Calculated properties

Task: estimate the DFT-LDA result for PbZn2YMg (space group I-4m2, #119).
Answer: energy of formation -0.27 eV/atom

Q: What does DFT-LDA give for D019 GaFe3 (space group P6_3/mmc, #194) ([0001] axis strained uniaxially by -0.8%)?
A: The net moment is 1.31 μB/atom.

Task: estimate the r2SCAN meta-GGA result for HfTi5Mo2Ga4 (space group C2/m) (+2.4% biaxial strain in the (001) plane).
Answer: lowest optical phonon at the zone centre (negative if imaginary) 81.22 cm⁻¹

Q: What does HSE12 give for Co3RhPd (space group Cmmm, #65) (remark: doubtful: the cell isn't fully relaxed)?
A: The theoretical band gap is 0.00 eV.

Q: What does PBEsol+DMFT give for SnFe5 (space group P-3m1, #164)?
A: The largest lasting moment of a d shell in the paramagnet is 2.365 μB and the largest instantaneous moment of a d shell is 2.638 μB.

Q: What does DFT-LDA give for Sn3Pb3SeS5 (space group Cm, #8) (ε_biax = +1.5% in the (100) plane, all other strains zero)?
A: The theoretical band gap is 0.26 eV.

Task: estimate the DFT (PBEsol) result for Co3Al2Ge2 (space group Immm) (-0.5% biaxial strain in the (100) plane).
Answer: density of states within about 0.2 eV of the Fermi level 0.480 states/eV per atom, energy relative to the unstrained cell 0.633 meV/atom and mean in-plane stress, positive in tension -1.481 GPa

Task: estimate the r2SCAN meta-GGA result for AuBa2 (space group Cmce, #64).
Answer: energy of formation -0.55 eV/atom

Task: estimate the r2SCAN meta-GGA result for ScAl2B2N5 (space group Imm2).
Answer: volume 9.1 Å³/atom

Q: What does PBE0+SOC give for Al3PAsSb (space group C222_1, #20)?
A: The volume is 23.9 Å³/atom.

Task: estimate the OFR2 result for Ta2NbRu (space group P4/mmm) (-0.75% biaxial strain in the (100) plane).
Answer: volume 16.3 Å³/atom

Q: What does WC give for Cd2Sr2SiGe (space group P4mm, #99) (same cell size and shape as Sr2Mg2SiGe)?
A: The density of states within about 0.2 eV of the Fermi level is 0.213 states/eV per atom.